trigonal MgSn2O3 (No. 156) by RPBE (remark: doubtful: the gap is so narrow that the bands may be inverted) → hole effective mass mh* harmonically averaged over directions 1.736 m_e
cubic LAO, +1.6% biaxial strain in the (001) plane by PW91 (remark: doubtful) → hole effective mass mh* harmonically averaged over directions 0.928 m_e
h-BN (P63/mmc) by non-SCC DFTB+LJ (tight binding) (remark: doubtful) → hole effective mass mh* harmonically averaged over directions 0.936 m_e
triclinic ordered BeI1.25Br0.75 (No. 1), at 0.5 GPa by LDA (remark: doubtful) → hole effective mass mh* harmonically averaged over directions 2.613 m_e
orthorhombic BaPbZr2O6 (No. 38) by PBE (remark: doubtful) → hole effective mass mh* harmonically averaged over directions 1.684 m_e
gallium(II) telluride, 2D sheet, +6% uniaxial strain in its plane, at right angles to a shortest lattice vector by r²SCAN → hole effective mass mh* harmonically averaged over directions 1.331 m_e, strain energy Es 23.00 meV per atom, in-plane uniaxial stress (+ tensile, − compressive) 3.372 N/m
hexagonal ordered Ge1.5Si1.5N4 (No. 174), -1.5% biaxial strain in the (0001) plane by PBEsol (remark: doubtful) → hole effective mass mh* harmonically averaged over directions 1.354 m_e, strain energy Es 7.777 meV per atom
PbZrO3 (Amm2), +1.6% biaxial strain in the (001) plane by PBEsol → hole effective mass mh* harmonically averaged over directions 0.599 m_e, strain energy Es 5.611 meV per atom, mean in-plane stress σ∥ (positive = tensile) 4.048 GPa
cubic Ba2TiMnO6 (No. 225) by PBEsol (remark: not the ground state; doubtful) → hole effective mass mh* harmonically averaged over directions 3.814 m_e
orthorhombic ZrSi2O6 (No. 21), -1% uniaxial strain along [100] by optB88-vdW (remark: doubtful) → hole effective mass mh* harmonically averaged over directions 1.944 m_e
tetragonal MgSnO2 (No. 99), at 4 GPa by PBE+D3(BJ) → hole effective mass mh* harmonically averaged over directions 0.628 m_e
rhombohedral ordered LiTa0.5Nb0.5O3 (No. 148), -3.6% uniaxial strain along [0001], other dimensions held by PBEsol → hole effective mass mh* harmonically averaged over directions 0.745 m_e, strain energy Es 13.07 meV per atom, σ (uniaxial, tension positive) -10.52 GPa